r²SCAN run on Ni2Ir (I4/mmm, tetragonal) finished: free-carrier plasma frequency = 6.67 eV, RMS Fermi velocity = 4.54 ×10⁵ m/s, ρ0λ product = 5.69 ×10⁻¹⁶ Ω m², smallest intraband plasma frequency = 4.95 eV, maximum plasma frequency = 7.38 eV, ρλ product along the best axis = 4.66 ×10⁻¹⁶ Ω m²
r²SCAN run on ScFeRh2Sb2 (Pmn21, orthorhombic) finished: free-carrier plasma frequency = 2.37 eV, RMS Fermi velocity = 3.59 ×10⁵ m/s, ρ0λ product = 34.6 ×10⁻¹⁶ Ω m², smallest intraband plasma frequency = 1.48 eV, maximum plasma frequency = 2.82 eV, ρλ product along the best axis = 25.0 ×10⁻¹⁶ Ω m²
r²SCAN run on CaSn3O(PO4)3 (P21/m, monoclinic) finished: free-carrier plasma frequency = 1.10 eV, RMS Fermi velocity = 3.87 ×10⁵ m/s, ρ0λ product = 164 ×10⁻¹⁶ Ω m², smallest intraband plasma frequency = 0.12 eV, maximum plasma frequency = 1.89 eV, ρλ product along the best axis = 57.0 ×10⁻¹⁶ Ω m²
r²SCAN run on Ca6Sb2ON (Fm-3m) finished: free-carrier plasma frequency = 2.79 eV, RMS Fermi velocity = 5.47 ×10⁵ m/s, ρ0λ product = 35.7 ×10⁻¹⁶ Ω m²
r²SCAN run on Sr3AgSn2 (Pnma, orthorhombic) finished: free-carrier plasma frequency = 1.96 eV, RMS Fermi velocity = 2.49 ×10⁵ m/s, ρ0λ product = 37.9 ×10⁻¹⁶ Ω m², smallest intraband plasma frequency = 1.00 eV, maximum plasma frequency = 3.03 eV, ρλ product along the best axis = 18.6 ×10⁻¹⁶ Ω m²
r²SCAN run on LaSe2F (Imma) finished: free-carrier plasma frequency = 4.10 eV, RMS Fermi velocity = 12.1 ×10⁵ m/s, ρ0λ product = 35.7 ×10⁻¹⁶ Ω m², smallest intraband plasma frequency = 0.26 eV, maximum plasma frequency = 5.59 eV, ρλ product along the best axis = 20.5 ×10⁻¹⁶ Ω m²
r2SCAN+rVV10 run on EuBi2 (I41/amd) finished: free-carrier plasma frequency = 3.20 eV, RMS Fermi velocity = 5.36 ×10⁵ m/s, ρ0λ product = 28.7 ×10⁻¹⁶ Ω m², smallest intraband plasma frequency = 1.34 eV, maximum plasma frequency = 3.81 eV, ρλ product along the best axis = 21.2 ×10⁻¹⁶ Ω m²
r²SCAN run on tetragonal TiIr finished: free-carrier plasma frequency = 6.19 eV, RMS Fermi velocity = 4.78 ×10⁵ m/s, ρ0λ product = 6.83 ×10⁻¹⁶ Ω m², smallest intraband plasma frequency = 5.61 eV, maximum plasma frequency = 7.22 eV, ρλ product along the best axis = 5.29 ×10⁻¹⁶ Ω m²
r²SCAN run on Ba3TiIr2O9 (P63/mmc) finished: free-carrier plasma frequency = 1.06 eV, RMS Fermi velocity = 1.49 ×10⁵ m/s, ρ0λ product = 74.2 ×10⁻¹⁶ Ω m², smallest intraband plasma frequency = 0.74 eV, maximum plasma frequency = 1.50 eV, ρλ product along the best axis = 37.7 ×10⁻¹⁶ Ω m²
r²SCAN run on Ti6In2N (I4/mmm, tetragonal) finished: free-carrier plasma frequency = 2.14 eV, RMS Fermi velocity = 2.31 ×10⁵ m/s, ρ0λ product = 27.1 ×10⁻¹⁶ Ω m², smallest intraband plasma frequency = 2.11 eV, maximum plasma frequency = 2.15 eV, ρλ product along the best axis = 25.9 ×10⁻¹⁶ Ω m²
r2SCAN+rVV10 run on K2YUS4 (P2/m) finished: free-carrier plasma frequency = 1.05 eV, RMS Fermi velocity = 3.39 ×10⁵ m/s, ρ0λ product = 159 ×10⁻¹⁶ Ω m², smallest intraband plasma frequency = 0.59 eV, maximum plasma frequency = 1.53 eV, ρλ product along the best axis = 80.8 ×10⁻¹⁶ Ω m²
r²SCAN run on Co2CrIn Heusler alloy finished: free-carrier plasma frequency = 2.81 eV, RMS Fermi velocity = 2.12 ×10⁵ m/s, ρ0λ product = 15.9 ×10⁻¹⁶ Ω m²
r²SCAN run on Cu2AsSeS2 (Cmc21, orthorhombic) finished: free-carrier plasma frequency = 2.28 eV, RMS Fermi velocity = 2.68 ×10⁵ m/s, ρ0λ product = 26.7 ×10⁻¹⁶ Ω m², smallest intraband plasma frequency = 1.88 eV, maximum plasma frequency = 2.88 eV, ρλ product along the best axis = 17.4 ×10⁻¹⁶ Ω m²
r²SCAN run on HfZrRh (P4/mmm, tetragonal) finished: free-carrier plasma frequency = 3.98 eV, RMS Fermi velocity = 4.06 ×10⁵ m/s, ρ0λ product = 13.6 ×10⁻¹⁶ Ω m², smallest intraband plasma frequency = 3.50 eV, maximum plasma frequency = 4.20 eV, ρλ product along the best axis = 12.3 ×10⁻¹⁶ Ω m²
r²SCAN run on Nb8In (I4/mmm, tetragonal) finished: free-carrier plasma frequency = 4.42 eV, RMS Fermi velocity = 3.75 ×10⁵ m/s, ρ0λ product = 10.1 ×10⁻¹⁶ Ω m², smallest intraband plasma frequency = 3.40 eV, maximum plasma frequency = 5.95 eV, ρλ product along the best axis = 5.91 ×10⁻¹⁶ Ω m²
r²SCAN run on Ca2Au6Si (Fm-3m) finished: free-carrier plasma frequency = 6.41 eV, RMS Fermi velocity = 10.3 ×10⁵ m/s, ρ0λ product = 12.9 ×10⁻¹⁶ Ω m²
r²SCAN run on Ni6GeAs (P4/mmm) finished: free-carrier plasma frequency = 2.93 eV, RMS Fermi velocity = 2.74 ×10⁵ m/s, ρ0λ product = 16.8 ×10⁻¹⁶ Ω m², smallest intraband plasma frequency = 2.63 eV, maximum plasma frequency = 3.07 eV, ρλ product along the best axis = 15.2 ×10⁻¹⁶ Ω m²
r²SCAN run on Co4Ir5 (Immm, orthorhombic) finished: free-carrier plasma frequency = 4.35 eV, RMS Fermi velocity = 3.02 ×10⁵ m/s, ρ0λ product = 9.10 ×10⁻¹⁶ Ω m², smallest intraband plasma frequency = 3.21 eV, maximum plasma frequency = 5.69 eV, ρλ product along the best axis = 5.76 ×10⁻¹⁶ Ω m²
r²SCAN run on La2Rh2In (P4/mbm, tetragonal) finished: free-carrier plasma frequency = 2.74 eV, RMS Fermi velocity = 3.45 ×10⁵ m/s, ρ0λ product = 24.6 ×10⁻¹⁶ Ω m², smallest intraband plasma frequency = 2.36 eV, maximum plasma frequency = 3.36 eV, ρλ product along the best axis = 16.7 ×10⁻¹⁶ Ω m²
r²SCAN run on Rh2InSn2 (Pmmn, orthorhombic) finished: free-carrier plasma frequency = 4.15 eV, RMS Fermi velocity = 5.67 ×10⁵ m/s, ρ0λ product = 18.3 ×10⁻¹⁶ Ω m², smallest intraband plasma frequency = 3.30 eV, maximum plasma frequency = 4.54 eV, ρλ product along the best axis = 15.6 ×10⁻¹⁶ Ω m²
r²SCAN run on MgZrIn2 (P4/mmm, tetragonal) finished: free-carrier plasma frequency = 4.79 eV, RMS Fermi velocity = 7.97 ×10⁵ m/s, ρ0λ product = 18.4 ×10⁻¹⁶ Ω m², smallest intraband plasma frequency = 4.72 eV, maximum plasma frequency = 4.93 eV, ρλ product along the best axis = 18.2 ×10⁻¹⁶ Ω m²
r²SCAN run on Mg2RhIr (Fm-3m, cubic) finished: free-carrier plasma frequency = 7.87 eV, RMS Fermi velocity = 8.05 ×10⁵ m/s, ρ0λ product = 7.07 ×10⁻¹⁶ Ω m²
r²SCAN run on NaSn5 (P-421m, tetragonal) finished: free-carrier plasma frequency = 4.33 eV, RMS Fermi velocity = 11.6 ×10⁵ m/s, ρ0λ product = 31.6 ×10⁻¹⁶ Ω m², smallest intraband plasma frequency = 0.72 eV, maximum plasma frequency = 5.27 eV, ρλ product along the best axis = 21.5 ×10⁻¹⁶ Ω m²
r²SCAN run on AgZnAl (P3m1, trigonal) finished: free-carrier plasma frequency = 6.39 eV, RMS Fermi velocity = 10.0 ×10⁵ m/s, ρ0λ product = 13.2 ×10⁻¹⁶ Ω m², smallest intraband plasma frequency = 6.00 eV, maximum plasma frequency = 6.57 eV, ρλ product along the best axis = 12.2 ×10⁻¹⁶ Ω m²
r²SCAN run on hP16-WB3 finished: free-carrier plasma frequency = 2.89 eV, RMS Fermi velocity = 6.79 ×10⁵ m/s, ρ0λ product = 41.1 ×10⁻¹⁶ Ω m², smallest intraband plasma frequency = 2.53 eV, maximum plasma frequency = 3.50 eV, ρλ product along the best axis = 28.2 ×10⁻¹⁶ Ω m²
r²SCAN run on Pd2RhO4 (C2/m) finished: free-carrier plasma frequency = 1.75 eV, RMS Fermi velocity = 2.45 ×10⁵ m/s, ρ0λ product = 45.2 ×10⁻¹⁶ Ω m², smallest intraband plasma frequency = 1.13 eV, maximum plasma frequency = 2.44 eV, ρλ product along the best axis = 25.9 ×10⁻¹⁶ Ω m²
r²SCAN run on PdCu4Ga (P-3m1, trigonal) finished: free-carrier plasma frequency = 7.46 eV, RMS Fermi velocity = 9.18 ×10⁵ m/s, ρ0λ product = 8.33 ×10⁻¹⁶ Ω m², smallest intraband plasma frequency = 7.39 eV, maximum plasma frequency = 7.49 eV, ρλ product along the best axis = 8.11 ×10⁻¹⁶ Ω m²
r²SCAN run on Mn2VGe (Fm-3m, cubic) finished: free-carrier plasma frequency = 2.78 eV, RMS Fermi velocity = 4.15 ×10⁵ m/s, ρ0λ product = 27.5 ×10⁻¹⁶ Ω m², transport spin polarisation = 69 %
r²SCAN run on Y4PtAsSe2 (P2/m, monoclinic) finished: free-carrier plasma frequency = 2.68 eV, RMS Fermi velocity = 3.34 ×10⁵ m/s, ρ0λ product = 24.4 ×10⁻¹⁶ Ω m², smallest intraband plasma frequency = 2.26 eV, maximum plasma frequency = 2.92 eV, ρλ product along the best axis = 20.6 ×10⁻¹⁶ Ω m²
r²SCAN run on RuIr2 (I4/mmm, tetragonal) finished: free-carrier plasma frequency = 9.12 eV, RMS Fermi velocity = 7.46 ×10⁵ m/s, ρ0λ product = 4.67 ×10⁻¹⁶ Ω m², smallest intraband plasma frequency = 8.01 eV, maximum plasma frequency = 9.62 eV, ρλ product along the best axis = 4.14 ×10⁻¹⁶ Ω m²
r²SCAN run on Ca3Pt3Si (C2/m, monoclinic) finished: free-carrier plasma frequency = 3.35 eV, RMS Fermi velocity = 4.93 ×10⁵ m/s, ρ0λ product = 23.7 ×10⁻¹⁶ Ω m², smallest intraband plasma frequency = 2.27 eV, maximum plasma frequency = 4.09 eV, ρλ product along the best axis = 17.2 ×10⁻¹⁶ Ω m²
r²SCAN run on Sc3RhAu2 (P4/mmm, tetragonal) finished: free-carrier plasma frequency = 5.36 eV, RMS Fermi velocity = 5.93 ×10⁵ m/s, ρ0λ product = 10.7 ×10⁻¹⁶ Ω m², smallest intraband plasma frequency = 4.46 eV, maximum plasma frequency = 5.75 eV, ρλ product along the best axis = 9.45 ×10⁻¹⁶ Ω m²